DFT results

atomic H adsorbed on Al/Ni-terminated NiAl(110) precovered with 1.8 Ni(Cp) per nm², simulation cell of 1.64 nm² in the surface plane
functional: RPBE//rev-vdW-DF2
remark: the same calculation in rev-vdW-DF2 missed its lab check on clean surfaces
formation energy with H<sub>2</sub>(g) as the reference state: -0.25 eV

H-terminated Si<sub>0.5</sub>Ge<sub>0.5</sub>(100)-(2×1) (one H per dimer atom), reaction Ge-H* + Hf(NMe2)4 → Ge-Hf(NMe2)3* + HNMe2 (Hf(NMe2)4 = tetrakis(dimethylamido)hafnium), lateral cell area: 1.22 nm²
functional: HSE06-D3(BJ)//r2SCAN+rVV10
remark: not checked against measurements; one random arrangement of the alloy
energy change of reaction from isolated reactants to adsorbed products: -1.26 eV
reaction energy from the separated reactants to the separated products: -0.64 eV
ΔE, separated reactants → separated products, annealed surface: -0.74 eV
gaseous product desorption energy: 0.62 eV

amorphous indium gallium zinc oxide with an atomic ratio of In:Ga:Zn = 2:2:1, Ga atom (bonded to 4 O; 3.30 Å from the defect) at interstitial H (charge -1; as a hydroxyl; nearest metals In at 2.6 Å, In at 2.6 Å, In at 2.8 Å, Zn at 3.1 Å and In at 3.2 Å)
functional: HSE06 on r2SCAN geometries
remark: such values missed their lab check; a learned potential made the glass; metals trap two of the electrons, and in HSE06 such forms are almost never as stable as charge +1; includes a lasting rearrangement of the glass
NQCC C_Q for Ga-71: -19.0 MHz

antipolar Pbca phase of ZrO<sub>2</sub> with 6.25% of the cations replaced by La, another 3.12% by Ti and 1.56% of the O atoms removed for charge compensation, unstressed, disorder represented by a single Zr<sub>29</sub>La<sub>2</sub>TiO<sub>63</sub> quasirandom cell
functional: r2SCAN+rVV10
effective coordination number of lanthanum: 6.6
mean interatomic distance from La to its bonded neighbors: 2.393 Å
effective coordination number of zirconium: 6.7
mean interatomic distance from Zr to its bonded neighbors: 2.146 Å
effective coordination number of titanium: 6.3
mean interatomic distance from Ti to its bonded neighbors: 2.037 Å

a free-standing (-111) film of 5 cation layers cut from monoclinic (P21/c) Hf0.5Zr0.5O2, Hf and Zr in alternate planes, with 3 HCl taken up on each face per 44 Å² cell
functional: one-shot HSE06 on r2SCAN+rVV10 orbitals and geometries
remark: this method missed its lab check; sensitive to the arrangement of H; the k-mesh can miss a band edge
average bulk-referenced IP of the two surfaces: 9.47 eV

amorphous In-Ga-Zn oxide (In:Ga:Zn = 3:2:1), O atom (bonded to 2 In, 1 Ga and 1 Zn; 3.74 Å from the defect) at interstitial H (charge -1; as a hydroxyl; nearest metals Zn at 2.3 Å, In at 2.5 Å, Ga at 2.6 Å, In at 2.8 Å and In at 3.4 Å)
functional: LAK on r2SCAN geometries
remark: such values missed their lab check; a learned potential made the glass; it may ionize in a larger cell; metals trap two of the electrons, and in HSE06 such forms are almost never as stable as charge +1
¹⁷O quadrupolar coupling constant C_Q: -3.40 MHz

isolated He⁰–Si⁰ atom pair, lowest electronic state found, classical scattering, repulsive part of the potential, He projectile on a stationary Si target, lab-frame energy
functional: scalar-relativistic r2SCAN
remark: not checked against measurements
nuclear stopping cross section at 114 eV: 27.7 eV Å²
nuclear stopping cross section at 343 eV: 36.2 eV Å²
nuclear stopping cross section at 1143 eV: 36.0 eV Å²
nuclear stopping cross section at 3428 eV: 30.9 eV Å²

bare RuAl(110), surface Al atom (bonded to 6 Ru and 3 Al, and to Ti of the adsorbate; level with the adsorbate-free surface's top heavy atom) beside intact adsorbed Ti(NMe2)4, coverage 1.00 per nm²
functional: r2SCAN on r2SCAN+rVV10 geometries
Bader effective charge of aluminum in the ground state: 1.73 e
Al Bader charge (core-hole state, incl. hole charge): 0.26 e

alpha-Al2O3 (space group R-3c), As on Al's site, in its lowest form at each charge
functional: r2SCAN meta-GGA
remark: the supercell may bias an open shell's anisotropy; not checked against measurements
lowest principal value of the elastic dipole tensor for q = -1, E<sub>F</sub> = E<sub>VBM</sub> (positive = expansive): 9.7 eV
middle eigenvalue of the elastic dipole tensor, charge state -1, E<sub>F</sub> at the valence band maximum (positive for lattice expansion): 26.5 eV
largest eigenvalue of the defect force-dipole tensor at charge -1, with the Fermi level at the valence band edge (positive when the defect expands the lattice): 26.5 eV

Al(CH<sub>3</sub>)Br* dissociation to Al(CH<sub>3</sub>)* + Br* at the (111) surface of molybdenum
functional: r2SCAN+rVV10//rev-vdW-DF2
remark: the same calculation in rev-vdW-DF2 missed its lab check
activation energy from the adsorbed reactant: 0.16 eV

amorphous indium gallium zinc oxide with an atomic ratio of In:Ga:Zn = 10:1:1, O atom (bonded to 3 In and 1 Zn; 2.44 Å from the defect) at interstitial H (charge +1; as a hydroxyl; nearest metals Zn at 2.2 Å, In at 2.5 Å, In at 2.6 Å, In at 2.7 Å and In at 2.9 Å)
functional: HSE06 on r2SCAN geometries
remark: such values missed their lab check; a learned potential made the glass
¹⁷O quadrupolar coupling constant C_Q: 3.23 MHz

am-InGaZnO<sub>4</sub>, O atom (bonded to 2 In and 2 Ga; 3.22 Å from the defect) at interstitial H (charge -1; as H on metal; nearest metals Ga at 1.6 Å, In at 2.5 Å, In at 2.8 Å, In at 3.1 Å and Ga at 3.2 Å)
functional: LAK on r2SCAN geometries
remark: such values missed their lab check; a learned potential made the glass; usually not the lowest form at this charge
¹⁷O quadrupolar coupling constant C_Q: 3.50 MHz

Si(111):H (1 H per top Si), etch step (*Si)GeH2F + H(g) → *Si• + GeH3F(g) (H• breaking the last Ge-Si back bond, from the Ge side), periodic slab with a lateral area of 1.15 nm²
functional: rev-vdW-DF2//r2SCAN+rVV10
remark: not checked against measurements
E<sub>ads</sub> = E(surface + reactant) − E(surface) − E(reactant): -0.04 eV
reaction energy from separated reactants to separated products: -0.87 eV
relative energy of the adsorbed product state (separated reactants = 0): -1.12 eV
E<sub>des</sub> of the gaseous product: 0.25 eV

gas-phase ligand-exchange reaction NbCl<sub>5</sub> + AlH<sub>3</sub> → NbHCl<sub>4</sub> + AlH<sub>2</sub>Cl
functional: PW6B95-D3(BJ)//ωB97X-D3(BJ)
remark: not checked against measurements
TS enthalpy at 298 K relative to separated reactants (singlet pathway, step 2 of 2): -110.8 kJ mol⁻¹

gas-phase dissociative ionization e⁻ + CoEt(CO)3 → CoEt(CO)2⁺ + CO + 2 e⁻
functional: ωB97M-V//ωB97X-D3(BJ)
remark: not checked against measurements; far from the other functionals; the double hybrid and the other functionals disagree
reaction threshold energy from thermochemistry at 0 K: 7.55 eV

hcp elemental ruthenium, Ru diffusion via vacancies, path: a nearest-neighbour hop in the basal plane
functional: GGA-PBEsol
migration energy ΔE<sub>m</sub>: 2.44 eV

gaseous AsH(OH)⁻, singlet, anion of: hydrido(hydroxo)arsenic
functional: ωB97X-D3(BJ)
harmonic wavenumber of normal mode 1 of 6 in order of increasing frequency: 383 1/cm
harmonic wavenumber of normal mode 2 of 6 in order of increasing frequency: 557 1/cm
harmonic wavenumber of normal mode 3 of 6 in order of increasing frequency: 793 1/cm
harmonic wavenumber of normal mode 4 of 6 in order of increasing frequency: 953 1/cm
harmonic wavenumber of normal mode 5 of 6 in order of increasing frequency: 2054 1/cm
harmonic wavenumber of normal mode 6 of 6 in order of increasing frequency: 3911 1/cm

reaction TaCl<sub>5</sub>(AsH<sub>3</sub>)(g) → TaCl<sub>5</sub>(g) + AsH<sub>3</sub>(g)
functional: r2SCAN-D4//ωB97X-D3(BJ)
remark: not checked against measurements
bond dissociation energy (BDE) at 0 K: 0.42 eV

Si–O bond hydrolysis of the low-k SiCOH model cluster Si(CH<sub>3</sub>)(OH)<sub>2</sub>-OSiH<sub>3</sub> in liquid water, extra explicit H2O: 3, medium: pure water, mechanism: associative
functional: ωB97M-V/SMD//B3LYP-D4
remark: this method missed its lab check
ΔG‡ at 25 °C (maximum rise in G from the reactants or any prior minimum): 108.6 kJ mol⁻¹
common logarithm of the transition-state theory (TST) rate per bond per second in pure water at 25 °C: -6.2

Ge(001)-(2×1), bare except at the reaction site, reaction SiH2* → SiH* + H* (decomposition of an adsorbed fragment; the group's H moves to a surface Ge atom that is two bonds from its site) bridging the two atoms of one dimer (Ge and Ge), 2.56 nm² slab cell
functional: r2SCAN+rVV10
d(H-Ge) of the new bond, product: 1.54 Å

amorphous indium gallium zinc oxide with an atomic ratio of In:Ga:Zn = 4:2:3, In atom (bonded to 5 O; 3.74 Å from the defect) at interstitial H (charge -1; as H on metal; nearest metals In at 1.7 Å, In at 2.4 Å, In at 3.1 Å, Zn at 3.3 Å and Zn at 3.6 Å)
functional: r2SCAN meta-GGA
remark: such values missed their lab check, which had only other elements; a learned potential made the glass; usually not the lowest form at this charge
quadrupole coupling constant C_Q of ¹¹⁵In: 109 MHz
electric field gradient asymmetry parameter: 0.33

Hf,C-codoped wurtzite AlN with 4.17% of the cation sites occupied by Hf and 4.17% of the anion sites by C, unstressed, disorder represented by a single Al<sub>46</sub>Hf<sub>2</sub>C<sub>2</sub>N<sub>46</sub> quasirandom cell
functional: HSE06 hybrid DFT
clamped static relative permittivity perpendicular to the c axis: 8.13
c-axis static dielectric constant, strain-clamped: 11.11

IrF<sub>6</sub>* dissociation to IrF<sub>5</sub>* + F* at the (211) surface of iridium
functional: optB88-vdW//rev-vdW-DF2
remark: the same calculation in rev-vdW-DF2 missed its lab check; the top lies below the separated reactants or products
activation energy from the adsorbed reactant: -0.01 eV
energy of the activated complex relative to the reactant in the gas phase: -3.08 eV

gaseous NiO, name: nickel monoxide
functional: ωB97M-V//ωB97X-D3(BJ)
energy of the relaxed cation relative to the cation at the neutral geometry: 0.00 eV